Cu (Fm-3m), Co diffusion via vacancies, on the Cu sublattice, in a pair with one Cu vacancy by optB86b-vdW on r2SCAN geometries (remark: not checked against measurements) -> Em (3D) 0.94 eV, highest saddle-point energy for solute jumps, relative to the most stable solute–vacancy pair 0.94 eV, impurity–vacancy binding energy (positive if attractive) 0.03 eV
bare monoclinic HfO2(001), etch step HBr(g) → Br (on 2 Hf) + H (on 1 O) (HBr splitting its H-Br bond, starting over Hf and O), 1.06 nm² cell by ωB97M-V//r2SCAN+rVV10 (remark: not checked against measurements; the surface is metastable, as it has a lower form) -> reaction energy referenced to the separated reactants -1.73 eV
amorphous-phase Ga₂O₃, O atom (bonded to 4 Ga; to 3 Ga without the defect; 2.99 Å from the defect) at an O vacancy (charge 0; the missing O was bonded to 3 Ga; nearest metals Ga at 1.4 Å, Ga at 1.5 Å, Ga at 2.3 Å, Ga at 3.2 Å and Ga at 3.6 Å) by HSE06 on r2SCAN geometries (remark: such values missed their lab check; a learned potential made the glass) -> C_Q(¹⁷O) -3.29 MHz
amorphous SiO₂ surface bearing 4.1 OH groups per nm², reaction triazole → C2H2N3* + H* (by N-H scission, opening one of the surface's Si-O bonds; triazole = 1,2,4-triazole), supercell area of 1.45 nm² by optB88-vdW//r2SCAN+rVV10 (remark: r2SCAN+rVV10 missed its lab check on barriers; one patch of a glass that a learned potential made; the slab has a lower form) -> activation energy Ea referenced to the adsorbed state 1.53 eV, ETS relative to the separated reactants 0.20 eV
amorphous InGaZnO4 with 6.9 OH per nm², etch step *Zn + *OH + HI(g) → *Zn-I + H2O(g) (HI turning OH into H2O, with its I going to Zn), 1.16 nm² cell by RPBE//r2SCAN+rVV10 (remark: not checked against measurements; one patch of a glass that a learned potential made; the surface is metastable, as it has a lower form) -> adsorption energy before reaction (negative if bound) 0.03 eV, energy change of reaction, separated reactants to products after desorption -0.86 eV, ΔE from separated reactants to adsorbed products, prior to desorption -0.30 eV, product desorption energy -0.56 eV
clean (001) surface of C54-type TiSi₂, tetrakis(dimethylamido)molybdenum adsorbed, supercell area 1.57 nm², p_gas = 10 Pa by transition-state theory on rev-vdW-DF2//r2SCAN+rVV10 (remark: not checked against measurements; the slab has a lower form) -> log10 of the equilibrium fractional coverage of the molecular (non-dissociated) precursor state at 250 °C, ignoring its reactions 0.0
distorted cubic TaN(100) without adsorbates, C atom (in C2H3O; bonded to 3 H and C) of reacted acetic acid (split into C2H3O (on Ta) and OH (on Ta)), surface coverage 0.65 nm⁻² by r2SCAN ΔSCF on r2SCAN+rVV10 geometries (remark: not checked against measurements; the thin slab distorts; the surface is metastable, as it has a lower form; the slab is probably too thin, so it may be 0.4 eV off; other products may be lower) -> chemical shift of the carbon 1s binding energy relative to C with 3 H and one C as neighbours in AcOH vapour after adding the work function of the surface without adsorbate -3.28 eV, initial-state contribution to the C 1s core-level shift relative to C bonded to 3 H and C in gas-phase AcOH (work function of the adsorbate-free surface added) -0.75 eV, final-state part of ΔBE(C 1s) vs. C bonded to 3 H and C in AcOH(g) (work function Φ of the adsorbate-free surface added) -2.53 eV
ordered Hf₀.₅Zr₀.₅O₂ (Pc), Cuᵢ defect, atomically ordered alloy, minimum-energy site along the migration pathway by HSE06 hybrid DFT (remark: a rival form or path lies close; the supercell may bias an open shell's anisotropy; not checked against measurements) -> P_min (q = +2, EF at VBM), lowest principal value of the elastic dipole tensor Pij (P > 0 for expansion) 10.8 eV, intermediate principal value of the elastic dipole tensor (positive = expansive) for charge state +2, Fermi level at the VBM 11.5 eV, largest elastic dipole eigenvalue at charge +2, Fermi energy at the valence-band maximum (positive if the lattice expands) 24.2 eV
La,Al-codoped polar orthorhombic (Pca2_1) ZrO₂ with La on 3.12% and Al on 3.12% of the cation sites and compensating vacancies on 1.56% of the O sites, mechanically free, single SQS configuration Zr₃₀LaAlO₆₃, uniform polarization flip, spacer layers turn polar and polar layers turn into spacers by r2SCAN meta-GGA (remark: not checked against measurements) -> energy of the polarization-reversed state with respect to the starting state, for a fixed dopant arrangement 13.9 meV per formula unit, spontaneous polarisation along c, taken as half the switched charge 45.1 μC/cm²
junction of amorphous HfO₂ and amorphous SiO₂ between TiN(001) slabs with its oxygen content raised by 1.7 atoms per square nanometer, La on Hf's site (2.9 Å into the amorphous HfO2 from the electrode's outer plane; nearest its centre are La at 0.0 Å, O at 2.2 Å and O at 2.3 Å) in a stack by PBEsol on r2SCAN geometries (remark: atoms' shifts narrowly missed their lab check; one small model of the interface; includes a wider rearrangement of the stack) -> defect-induced initial-state O 1s core-level shift for one atom 2.2 Å from the defect center -0.43 eV, initial-state O 1s BE shift due to the defect for the atom with the lower of 2 distinct values 2.3 Å from its center -0.40 eV, defect-induced initial-state O 1s binding-energy shift for one atom 2.3 Å from the defect center (higher-valued of 2 site types at that distance) -0.20 eV, defect-induced initial-state O 1s core-level shift for one atom 2.4 Å from the defect center -0.32 eV, initial-state O 1s BE shift due to the defect for the atom with the lower of 2 distinct values 2.5 Å from its center -0.31 eV, defect-induced initial-state O 1s binding-energy shift for one atom 2.5 Å from the defect center (higher-valued of 2 site types at that distance) -0.01 eV
rutile modification of TiO₂, (111) layer locked in plane to the IrO₂ lattice, single-domain monoclinic Cm, parent rutile cell with b ≥ a, all lattice vectors held fixed, 0 K by DFT (PBEsol) (remark: the same calculation in r2SCAN+rVV10 missed its lab check; a very soft mode makes the permittivity uncertain normal to the film; functionals disagree on whether it's polar; the cell is polar, so this may be a frozen ferroelectric's response; its symmetry isn't settled; undoped rutile TiO2 comes out much too soft) -> orientationally averaged static dielectric constant 560, static relative permittivity along the film normal 540, static dielectric tensor component εaa 161, zero-frequency dielectric constant for E ∥ b 161, total (ionic + electronic) dielectric constant in the c direction 1350
hydrogen-terminated 4H-SiC (000-1) with bilayer-height steps, reaction Al(CH3)3(g) + H* → Al(CH3)2* + CH4(g) (exchange with a surface group; the two bonds swap partners) at a surface Si atom at a step's edge, surface supercell of 2.62 nm² by transition-state theory on HSE06-D3(BJ)//r2SCAN+rVV10 (remark: not checked against measurements) -> decadic logarithm of the rate per available site in 1/s, from the gas phase over the barrier, at 1 Torr and 1100 °C -3.5, decadic logarithm of the rate per available site in 1/s, from the gas phase over the barrier, at 1 Torr and 1350 °C -2.8, decadic logarithm of the rate per available site in 1/s, from the gas phase over the barrier, at 1 Torr and 1600 °C -2.3, log10(k/s⁻¹) from the adsorbed state at 1100 °C 5.5, log10(k/s⁻¹) from the adsorbed state at 1350 °C 6.5, log10(k/s⁻¹) from the adsorbed state at 1600 °C 7.3
Al in place of Hf paired with a vacancy of O at the 180° domain wall on (010) in polar orthorhombic (Pca21) Hf0.5Zr0.5O2, with the tetragonal pattern kept and the polar layers in register, cations ordered in planes that alternate along c, charge +1, defect at (0, 0, 0) and (-0.25, -0.25, -0.25) of the non-polar parent's cell, 3-fold O site, one defect per 53 Å² of wall, wall moving with oxygen staying in its cation tetrahedron by r2SCAN on r2SCAN+rVV10 geometries (remark: not checked against measurements; the defect partly reverses its neighbours; the wall slides freely from some places; only estimated from the clean wall's barrier; uncorrected for its images' field, which can attract the wall) -> overall barrier to wall passage through the defect, lower-barrier direction 0.991 eV, overall energy barrier for the domain wall to pass the defect, harder direction 1.603 eV
Ti(0001) with 5.1 Cl/nm² on the terrace, etch step *TiCl + *Cl → TiCl2(g) (the Ti is an adatom, and takes Cl from the terrace), cell area 1.19 nm² by rev-vdW-DF2//r2SCAN+rVV10 (remark: not checked against measurements; its electronic state is in doubt; r2SCAN+rVV10's magnetism here may be an artefact; the open-shell product is less sure) -> E_rxn to the isolated products 4.87 eV, product desorption energy 5.00 eV, desorption energy of the gaseous product from its lowest adsorbed form found 5.03 eV
PdSb2 (Pa-3), r2SCAN structure by LAK + Boltzmann transport with a constant relaxation time (remark: the same calculation in r2SCAN missed its lab check on Hall coefficients for a constant mean free path) -> weak-field ordinary Hall coefficient at 295 K 0.567 ×10⁻¹⁰ m³/C
HCl adsorbed on CO-precovered Rh(111) with 7.9 CO per nm², A = 1.01 nm² by rev-vdW-DF2 (remark: this method missed its lab check on clean surfaces) -> adsorption energy, with more negative values meaning stronger binding -0.25 eV, E_ads − E_ads(clean surface), positive if weaker 0.07 eV
Zn/Ge co-substituted wurtzite AlN with cation-site fractions of 4.17% Zn and 4.17% Ge, zero external stress, random alloy modelled by one Al₄₄Zn₂Ge₂N₄₈ SQS, no domain walls by DFT (PBEsol) (remark: not checked against measurements) -> elastic constant C11 370 GPa, elastic constant C12 134 GPa, elastic constant C13 105 GPa, elastic constant C33 355 GPa, elastic constant C44 107 GPa
gas-phase dissociative electron attachment e⁻ + PH(OMe) → PH + OCH3⁻ by ωB97M-V//ωB97X-D3(BJ) (remark: not checked against measurements) -> minimum energy thermochemically required for the reaction at 0 K 1.91 eV
bare Cu₂O(111) surface, ordered monolayer of the carboxylic acid C7H6O2 (R-COOH → RCOO* + H*, R = phenyl, H* on a surface anion) by optB88-vdW on rev-vdW-DF2 geometries (remark: not checked against measurements; a non-stoichiometric surface may be more stable; a small difference, which magnifies errors; at one density or more, not every molecule is bonded to the surface; at one density or more, protons moved, so the layer isn't quite the equation's product; at one density or more, includes a rearrangement of the surface) -> incremental reaction energy per added molecule (3.23 → 4.84 nm⁻², negative if exothermic) -1.5 eV
AlH2(iPr-amd) adsorbed on Al/Co-terminated CoAl(110), iPr-amd: N,N'-diisopropylacetamidinate by detailed balance with unit sticking on rev-vdW-DF2 (remark: this method missed its lab check on binding energies) -> log10 of the desorption rate constant in s⁻¹ at 200 °C -22.8, log10 of the desorption rate constant in s⁻¹ at 300 °C -15.7, log10 of the desorption rate constant in s⁻¹ at 400 °C -10.7
RuAl (Pm-3m), sheared along [001] on (110) with all other stress components relaxed to a constant 2 GPa hydrostatic tension, stress and strain in excess of their hydrostatic values by r2SCAN meta-GGA (remark: run without spin, though a magnetic state lies lower at the highest stress; past the first instability in r2SCAN) -> shortest Ru–Al bond length at peak stress among bonds present in the unstrained crystal 2.45 Å, longest Ru-Al distance at maximum stress among pairs that are neighbours in the undeformed lattice 2.97 Å, shortest Ru–Ru bond length at peak stress among bonds present in the unstrained crystal 2.97 Å, longest Ru–Ru bond length at peak stress (bonds as defined in the unstrained crystal) 3.09 Å, shortest Al–Al bond length at peak stress among bonds present in the unstrained crystal 2.97 Å, longest Al–Al bond length at peak stress (bonds as defined in the unstrained crystal) 3.09 Å
wurtzite ZnO, N(O) defect, charge +1, spin 1, about C1 symmetry, nucleus: O with 4 Zn at 1.96 to 1.98 Å, 3.14 Å from the atom with the most spin by r2SCAN on HSE06 geometries (remark: this charge is never the stable one; in a test radical the isotropic part was over 25% off the all-electron value) -> isotropic ¹⁷O HFCC -3.26 MHz, anisotropic ¹⁷O hyperfine coupling constant b (A∥ = a + 2b) -3.37 MHz
Ge–Si bond oxidation by peracetic acid in water (Ge(OH)₂F–SiH₃ cluster model of SiGe), with 3 extra water molecules treated explicitly, 1 mol L⁻¹ etchant, oxidation via a multistep mechanism by ωB97M-V/C-PCM//B3LYP-D4 (remark: this method missed its lab check; in ωB97M-V/SMD it lies below a neighboring minimum, so is no barrier from that side) -> Gibbs free energy of the first transition state (Ge-O bond formation and H transfer) relative to the separated reactants at 25 °C 41.3 kJ/mol
elementary step Al(CH₃)₂Cl₂* → Al(CH₃)₂Cl* + Cl* at the Al/Rh-terminated (110) surface of RhAl by harmonic transition-state theory on r2SCAN+rVV10//rev-vdW-DF2 (remark: the same calculation in rev-vdW-DF2 missed its lab check on barriers; no saddle was found on the path) -> log10 k_fwd (s⁻¹) at 200 °C 11.6, log10 k_fwd (s⁻¹) at 300 °C 11.7, log10 k_fwd (s⁻¹) at 400 °C 11.8, 300 °C reverse rate constant per site at unit coverages, log10(k/s⁻¹) 8.1
free-standing monolayer 1H-MoS₂ with one Re_Mo substitutional defect and one adsorbed Pt atom, adsorption minimum, periodically repeated 81-atom sheet by r2SCAN+rVV10 (remark: the spin state depends on the k-mesh) -> E_HOMO vs. vacuum level on the side with the atom -4.45 eV, lowest unoccupied level relative to vacuum on the atom side -4.26 eV
fluorinated bixbyite In2O3(111), with 3.4 F per nm², ligand transfer F* + Sn(acac)2 → acac* + SnF(acac), which hands acac to a top In atom (originally bonded to 3 O and 3 F), 1.78 nm² cell by transition-state theory on r2SCAN+rVV10 (remark: this method missed its lab check on barriers; a higher saddle may lie on the way; a lower path may exist; the barrier may be largely the molecule's release from another site; the products lie above the transition state) -> log10(k/s⁻¹) from the adsorbed state at 150 °C 2.0, log10(k/s⁻¹) from the adsorbed state at 250 °C 4.1, log10(k/s⁻¹) from the adsorbed state at 350 °C 5.5
cubic BAs (F-43m), Fe(B) defect, neutral charge state, 1 unpaired electron, defect concentration 1 × 10²⁰ cm⁻³ by r2SCAN + T-matrix and Boltzmann transport (remark: this method missed its lab check; leaves out scattering by the defect's spin or reorientation; rough, as its spin state depends on the k-points) -> κL reduction at 300 K 94 %, Δ(1/κ) at 300 K 12 m K/kW
Al₃Sc (Pm-3m), O bound to the Al vacancy, 3 Al and 2 Sc around the oxygen atom by r2SCAN meta-GGA -> minimum O-Al distance 1.92 Å, minimum O-Sc distance 2.17 Å, distance from O to the nearest occupied ideal Al lattice site 1.87 Å, shortest O–V_Al distance 2.2 Å
gas-phase dissociation PdCp⁺ → Pd + Cp⁺ by ωB97M-V//ωB97X-D3(BJ) (remark: not checked against measurements) -> dissociation energy D_0 3.05 eV
the gas-phase reaction Ru(C2H5)Cp(CO)2 + C6H5OH → Ru(OC6H5)(C2H5)(CO)2 + CpH, second reactant: a molecular model of a phenolic hydroxyl; surface modeled: an oxidised carbon mask, or a resist by ωB97X-D3(BJ) -> Ru–C bond distance (reacting bond, first reactant) 2.25 Å, Mayer bond order of the first reactant's reacting ruthenium–carbon bond 1.82, Ru partial charge in the first reactant (Hirshfeld scheme) 0.33 e, length of the reacting H–O bond in the second reactant 0.96 Å, Mayer bond order of the reacting H-O bond in the second reactant 0.96
CoCl₂(10-14) with a single CoCl₂ unit added, reaction Co(py)* + 2 Cl* → CoCl2(py)(g) (py = pyridine) at the added Co atom (originally bonded to 4 Cl), cell area 1.49 nm² by r2SCAN+rVV10 (remark: not checked against measurements) -> energy cost of releasing the etch product from the surface into the gas phase 2.17 eV
CoCp2 adsorbed on bare AlN(10-10), coverage 1.08 per nm², reacted: split into CoC10H8 (on Al and N) and 2 × H (on N), 3 Co-C and 2 C-H bonds opened by rev-vdW-DF2//r2SCAN+rVV10 (remark: not checked against measurements; other products may be lower) -> reactive adsorption energy relative to the gas-phase molecule (negative = exothermic) -2.88 eV